Simulation summary

Task: estimate the LAK on r2SCAN geometries result for an O atom (bonded to 3 In; 2.66 Å from the defect) at an O vacancy (charge +2; the missing O was bonded to 4 In and 1 Zn; nearest metals Zn at 2.3 Å, In at 2.4 Å, In at 2.4 Å, In at 2.5 Å and In at 2.8 Å) in non-crystalline In-Zn oxide of metal composition In:Zn = 2:1 (remark: such values missed their lab check; a learned potential made the glass; includes a lasting rearrangement of the glass).
Answer: ¹⁷O quadrupole coupling constant (C_Q) 5.56 MHz

Q: What does DFT-r2SCAN give for an O atom (bonded to 4 Zn; 3.74 Å from the defect) at interstitial H (charge -1; as a hydroxyl; nearest metals Zn at 2.5 Å, Zn at 2.6 Å, Zn at 2.6 Å, Zn at 2.7 Å and In at 2.7 Å) in non-crystalline In-Zn oxide of metal composition In:Zn = 1:5 (remark: such values missed their lab check; a learned potential made the glass; it may ionize in a larger cell; metals trap two of the electrons, and in HSE06 such forms are almost never as stable as charge +1; includes a lasting rearrangement of the glass)?
A: The ¹⁷O quadrupole coupling constant (C_Q) is -2.11 MHz and the asymmetry parameter of the nuclear quadrupole interaction is 0.26.

Q: What does LAK on r2SCAN geometries give for an O atom (bonded to 1 In and 2 Ga at 1.85 to 2.19 Å) in non-crystalline In-Ga oxide of metal composition In:Ga = 1:1 (pristine, quenched model 8) (remark: such values missed their lab check; a learned potential made the glass)?
A: The ¹⁷O quadrupole coupling constant (C_Q) is 2.80 MHz.

Task: estimate the LAK on r2SCAN geometries result for an O atom (bonded to 4 Ga at 1.90 to 2.13 Å) in non-crystalline In-Ga oxide of metal composition In:Ga = 1:5 (pristine, quenched model 5) (remark: such values missed their lab check; a learned potential made the glass).
Answer: ¹⁷O quadrupole coupling constant (C_Q) -2.71 MHz

Q: What does r2SCAN with semicore states give for an O atom (bonded to 2 Ga and 1 Zn at 1.85 to 1.97 Å) in amorphous InGaZnO_x (In/Ga/Zn molar ratio 1/4/1) (pristine, quenched model 6) (remark: such values missed their lab check; a learned potential made the glass)?
A: The ¹⁷O quadrupole coupling constant (C_Q) is 4.90 MHz.

Q: What does HSE06 on r2SCAN geometries give for an O atom (bonded to 1 In and 2 Zn; 3.46 Å from the defect) at an O vacancy with one H 2.5 Å away (charge -1; as H on metal; the missing O was bonded to 3 In; the metals nearest to the vacant site are In at 1.9 Å, In at 2.2 Å, In at 2.4 Å, In at 2.5 Å and Ga at 3.6 Å) in amorphous In-Ga-Zn oxide (In:Ga:Zn = 5:1:6) (remark: such values missed their lab check; a learned potential made the glass; it may ionize in a larger cell; metals trap two of the electrons, and in HSE06 such forms are almost never as stable as charge +1; includes a lasting rearrangement of the glass; the sign means little, as η is near 1)?
A: The ¹⁷O quadrupole coupling constant (C_Q) is -3.42 MHz.

Task: estimate the DFT-r2SCAN result for an O atom (bonded to 1 In and 3 Zn; 3.77 Å from the defect) at interstitial H (charge -1; as a hydroxyl; nearest metals In at 2.4 Å, In at 2.5 Å, Zn at 2.6 Å, Zn at 2.8 Å and In at 3.0 Å) in non-crystalline In-Zn oxide of metal composition In:Zn = 1:3 (remark: such values missed their lab check; a learned potential made the glass; it may ionize in a larger cell; metals trap two of the electrons, and in HSE06 such forms are almost never as stable as charge +1).
Answer: ¹⁷O quadrupole coupling constant (C_Q) -3.71 MHz and asymmetry parameter of the nuclear quadrupole interaction 0.27

Task: estimate the LAK on r2SCAN geometries result for an O atom (bonded to 1 In, 1 Ga and 1 Zn at 1.84 to 2.09 Å) in amorphous In-Ga-Zn oxide (In:Ga:Zn = 2:1:3) (defect-free, quenched sample 6) (remark: such values missed their lab check; a learned potential made the glass).
Answer: ¹⁷O quadrupole coupling constant (C_Q) 3.94 MHz

Task: estimate the LAK on r2SCAN geometries result for an O atom (bonded to 3 Ga; 3.17 Å from the defect) at an O vacancy with one H 2.3 Å away (charge -1; as H on metal; the missing O was bonded to 2 Ga and 1 Zn; the metals nearest to the vacant site are Zn at 1.2 Å, Ga at 1.7 Å, Ga at 2.5 Å, Ga at 3.0 Å and Ga at 3.1 Å) in amorphous Ga-Zn oxide (Ga:Zn = 2:1) (remark: such values missed their lab check; a learned potential made the glass; metals trap two of the electrons).
Answer: ¹⁷O quadrupole coupling constant (C_Q) 4.81 MHz

Task: estimate the LAK on r2SCAN geometries result for an O atom (bonded to 1 In and 2 Ga; to 3 Ga without the defect; 2.80 Å from the defect) at an O vacancy (charge +2; the missing O was bonded to 1 In and 2 Ga; nearest metals Ga at 2.0 Å, In at 2.0 Å, Ga at 3.0 Å, Ga at 3.1 Å and Ga at 3.5 Å) in amorphous InGaZnO_x (In/Ga/Zn molar ratio 2/3/1) (remark: such values missed their lab check; a learned potential made the glass).
Answer: ¹⁷O quadrupole coupling constant (C_Q) 5.33 MHz

Q: What does LAK on r2SCAN geometries give for an O atom (bonded to 2 In and 2 Zn; 3.75 Å from the defect) at interstitial H (charge -1; as H on metal; nearest metals Ga at 1.6 Å, Zn at 1.8 Å, Ga at 2.9 Å, Ga at 3.2 Å and In at 3.4 Å) in amorphous InGaZnO_x (In/Ga/Zn molar ratio 3/2/1) (remark: such values missed their lab check; a learned potential made the glass; usually not the lowest form at this charge)?
A: The ¹⁷O quadrupole coupling constant (C_Q) is -2.17 MHz.

Q: What does LAK on r2SCAN geometries give for an O atom (bonded to 3 Zn at 1.85 to 1.88 Å) in amorphous Ga-Zn oxide (Ga:Zn = 1:5) (defect-free, quenched sample 3) (remark: such values missed their lab check; a learned potential made the glass)?
A: The ¹⁷O quadrupole coupling constant (C_Q) is 4.44 MHz.

Q: What does r2SCAN with semicore states give for an O atom (bonded to 2 Ga and 1 Zn at 1.83 to 1.90 Å) (the higher in coupling of 2 such) in non-crystalline Ga-Zn oxide of metal composition Ga:Zn = 1:1 (pristine, quenched model 8) (remark: such values missed their lab check; a learned potential made the glass)?
A: The ¹⁷O quadrupole coupling constant (C_Q) is 5.90 MHz.

Q: What does DFT-r2SCAN give for an O atom (bonded to 4 In; 2.58 Å from the defect) at an O vacancy holding one H (charge +1; as H on metal; the missing O was bonded to 3 In and 1 Ga; nearest metals In at 2.2 Å, In at 2.2 Å, In at 2.2 Å, Ga at 2.3 Å and Ga at 4.0 Å) in non-crystalline In-Ga oxide of metal composition In:Ga = 2:1 (remark: such values missed their lab check; a learned potential made the glass)?
A: The ¹⁷O quadrupole coupling constant (C_Q) is 1.10 MHz and the asymmetry parameter of the nuclear quadrupole interaction is 0.61.

Q: What does DFT-r2SCAN give for an O atom (bonded to 2 Ga; to 3 Ga without the defect; 2.42 Å from the defect) at an O vacancy (charge +2; the missing O was bonded to 3 Ga; nearest metals Ga at 1.9 Å, Ga at 2.8 Å, Ga at 2.9 Å, Ga at 3.1 Å and Ga at 3.6 Å) in amorphous Ga-Zn oxide (Ga:Zn = 5:1) (remark: such values missed their lab check; a learned potential made the glass; includes a lasting rearrangement of the glass)?
A: The ¹⁷O quadrupole coupling constant (C_Q) is 5.63 MHz and the asymmetry parameter of the nuclear quadrupole interaction is 0.54.

Q: What does HSE06 on r2SCAN geometries give for an O atom (bonded to 4 In; 3.94 Å from the defect) at an O vacancy holding two H (charge 0; as two H on metals; the missing O was bonded to 4 In; nearest metals In at 2.1 Å, In at 2.2 Å, In at 2.3 Å, In at 2.4 Å and Ga at 3.2 Å) in amorphous InGaZnO_x (In/Ga/Zn molar ratio 4/1/1) (remark: such values missed their lab check; a learned potential made the glass)?
A: The ¹⁷O quadrupole coupling constant (C_Q) is 1.77 MHz.

Task: estimate the LAK on r2SCAN geometries result for an O atom (bonded to 2 In and 2 Ga; 3.88 Å from the defect) at interstitial H (charge -1; as a hydroxyl; nearest metals Ga at 2.5 Å, In at 2.7 Å, Ga at 3.1 Å, In at 3.2 Å and Ga at 3.2 Å) in non-crystalline In-Ga oxide of metal composition In:Ga = 1:2 (remark: such values missed their lab check; a learned potential made the glass; the structure isn't a minimum in HSE06; metals trap two of the electrons, and in HSE06 such forms are almost never as stable as charge +1; includes a lasting rearrangement of the glass).
Answer: ¹⁷O quadrupole coupling constant (C_Q) -1.96 MHz

Q: What does r2SCAN with semicore states give for an O atom (bonded to 4 In at 2.10 to 2.27 Å) in amorphous In-Zn oxide (In:Zn = 5:1) (defect-free, quenched sample 7) (remark: such values missed their lab check; a learned potential made the glass)?
A: The ¹⁷O quadrupole coupling constant (C_Q) is 1.93 MHz.

Task: estimate the r2SCAN with semicore states result for an O atom (bonded to 2 In, 1 Ga and 1 Zn at 1.95 to 2.22 Å) in amorphous InGaZnO_x (In/Ga/Zn molar ratio 3/1/1) (pristine, quenched model 8) (remark: such values missed their lab check; a learned potential made the glass).
Answer: ¹⁷O quadrupole coupling constant (C_Q) -2.40 MHz

Q: What does DFT-r2SCAN give for an O atom (bonded to 2 In and 2 Zn; 3.35 Å from the defect) at an O vacancy (charge +2; the missing O was bonded to 2 In and 2 Zn; nearest metals Zn at 1.9 Å, In at 1.9 Å, Zn at 2.0 Å, In at 2.5 Å and Zn at 3.0 Å) in non-crystalline In-Zn oxide of metal composition In:Zn = 1:2 (remark: such values missed their lab check; a learned potential made the glass)?
A: The ¹⁷O quadrupole coupling constant (C_Q) is 3.23 MHz and the asymmetry parameter of the nuclear quadrupole interaction is 0.29.

Q: What does r2SCAN with semicore states give for an O atom (bonded to 1 In and 2 Ga at 1.85 to 2.09 Å) in amorphous InGaZnO_x (In/Ga/Zn molar ratio 1/2/1) (pristine, quenched model 8) (remark: such values missed their lab check; a learned potential made the glass)?
A: The ¹⁷O quadrupole coupling constant (C_Q) is 5.24 MHz.

Task: estimate the DFT-r2SCAN result for an O atom (bonded to 3 In and 1 Zn; 3.06 Å from the defect) at interstitial H (charge -1; as H on metal; nearest metals Zn at 1.6 Å, In at 1.9 Å, Zn at 2.2 Å, In at 3.2 Å and In at 3.2 Å) in non-crystalline In-Zn oxide of metal composition In:Zn = 1:1 (remark: such values missed their lab check; a learned potential made the glass; usually not the lowest form at this charge).
Answer: ¹⁷O quadrupole coupling constant (C_Q) -1.87 MHz and asymmetry parameter of the nuclear quadrupole interaction 0.63

Task: estimate the HSE06 on r2SCAN geometries result for an O atom (bonded to 1 In, 1 Ga and 2 Zn; 3.01 Å from the defect) at interstitial H (charge +1; as a hydroxyl; nearest metals Zn at 2.6 Å, In at 2.6 Å, In at 2.7 Å, Zn at 2.9 Å and Ga at 3.2 Å) in a-InGaZnO4 (cooling rate 270 K/ps) (remark: such values missed their lab check; a learned potential made the glass; includes a lasting rearrangement of the glass).
Answer: ¹⁷O quadrupole coupling constant (C_Q) -3.52 MHz

Task: estimate the DFT-r2SCAN result for an O atom (bonded to 2 Ga and 1 Zn; 2.60 Å from the defect) at interstitial H (charge -1; as H on metal; nearest metals Zn at 1.6 Å, Zn at 1.8 Å, Zn at 2.6 Å, Ga at 2.9 Å and Ga at 3.4 Å) in amorphous InGaZnO_x (In/Ga/Zn molar ratio 1/3/6) (remark: such values missed their lab check; a learned potential made the glass; usually not the lowest form at this charge; includes a lasting rearrangement of the glass).
Answer: ¹⁷O quadrupole coupling constant (C_Q) 4.35 MHz and asymmetry parameter of the nuclear quadrupole interaction 0.71